First-principles data

Hf$_{2}$CS (space group P6$_{3}$/mmc, No. 194), with the lattice vectors of Ti$_{2}$CS | GGA-PBE | density of states within about 0.2 eV of the Fermi energy: 0.134 states/eV per atom
PtCuOSe (space group R3m, No. 160), (10-10) plane strained biaxially by -1.5%, remaining dimensions unchanged | GGA-PBEsol | density of states within about 0.2 eV of the Fermi energy: 0.602 states/eV per atom | strain energy per atom: 8.133 meV per atom | average in-plane stress (σ$_{xx}$ + σ$_{yy}$)/2 (tensile > 0): -6.316 GPa